NbMoS4 (No. 187) | GFN1-xTB (tight binding) | D(E_F) 0.891 states/eV per atom
Ba2NbZrO6 (No. 123) | GGA-PBEsol | D(E_F) 0.216 states/eV per atom